Computed values

ZrSiO4 (I41/amd), C substituting for O, 1 in 24; rVV10; net magnetic moment of the simulation cell (spin only): 2 μ_B; highest spin magnetic moment among all atomic sites: 0.743 μ_B
Ag4LiNaCl6 (Cmmm); DD-r²SCANH; calculated VBM–CBM gap: 3.7 eV
Rh2Al5 (P63/mmc), Pt substituting for Rh (9-fold site), 1 in 8; AM05; electronic density of states near the Fermi level (within about 0.4 eV): 0.226 states/eV per atom
Sn4Ni3PdSr2 (P-4m2), neutral missing Sr atom, periodic cell with 30 atoms; GAM; electronic density of states near the Fermi level (within about 0.4 eV): 0.630 states/eV per atom
Ag2NaSbBr6 (R3), neutral missing Br atom (site 1 of 2), periodic cell with 30 atoms; r²SCAN+D3(BJ)-ATM; net magnetic moment of the simulation cell (spin only): 1 μ_B; highest spin magnetic moment among all atomic sites: 0.410 μ_B
ZnTe (Pmmn), In substituting for Zn (site 1 of 2), 1 in 12; MACE-MPA-0+D3(BJ) (machine-learned potential) (remark: doubtful: it relaxed to a cell whose proportions differ from the given one's by over 8%); ΔE_sub: 0.2 eV
Zn3CaGe2 (C2/m), (100) facet, slab thickness = 21.5 Å; HSE06; electronic density of states near the Fermi level (within about 0.2 eV): 0.204 states/eV per atom
CuPd2Ta (P4/mmm), (110) facet, slab thickness = 10.0 Å; rev-vdW-DF2 (remark: doubtful: it includes the strain energy of another functional's geometry); surface formation energy: 2.2 J/m²
Nb2Li6O7 (P-1); PBEsol; Hill shear modulus: 65.02 GPa; Hill-averaged Young's modulus: 160.7 GPa; Poisson's ratio (Hill): 0.235
InHgTlBr5Cl (P1); r2SCAN; V/N: 35 A^3/atom
MoWS2Te2 (P2/m), isolated sheet, 1 monolayer; optB88-vdW (remark: doubtful); electron affinity χ: 3.3 eV
Ti2Hf5C7 (P-1); HISS; electronic density of states near the Fermi level (within about 0.4 eV): 0.088 states/eV per atom
Hf4Co7Ge6 (Im-3m), Ni substituting for Co (6-fold site), 1 in 14; mBEEF; electronic density of states near the Fermi level (within about 0.4 eV): 0.527 states/eV per atom
CuRh2Si (Fm-3m), Zn dopant on a Cu site, 1/8 substitution; PET-OMat-S (machine-learned potential); ΔE_sub: -0.6 eV
AlAuTi (F-43m), (110) facet, slab thickness = 8.5 Å; EV93; work function: 3.6 eV
Sc2GeN (P6_3/mmc); PET-OMat-S (machine-learned potential); c44: 80.31 GPa; Poisson's ratio (Hill): 0.226; v_L (polycrystal): 6.739 km s⁻¹; isotropic aggregate V_S: 4.012 km s⁻¹; Debye characteristic temperature from elastic data: 529.8 K